Computed values

Calculations on Ti4H5 (P-42m) (biaxially strained by -3% in the (001) plane) with CHGNet 0.3.0 (machine-learned potential) yield an energy relative to the unstrained cell of 3.027 meV/atom and a mean in-plane stress, positive in tension of -1.897 GPa.
With PET-OMAD-S (machine-learned potential), we obtain for MgGaAlO4 (Imma) (biaxially strained by +2% in the (001) plane) an energy relative to the unstrained cell of 5.380 meV/atom and a mean in-plane stress, positive in tension of 4.138 GPa.
With r²SCAN, we obtain for kesterite Cu2ZnSnSe4 (-2.25% biaxial strain in (001), no Poisson relaxation) an energy relative to the unstrained cell of 11.19 meV/atom and a mean in-plane stress, positive in tension of -3.517 GPa.
With GGA-PBE, we obtain for SnSiGe2 (C2/m) (-2% biaxial strain in the (001) plane) an energy relative to the unstrained cell of 7.977 meV/atom and a mean in-plane stress, positive in tension of -2.453 GPa.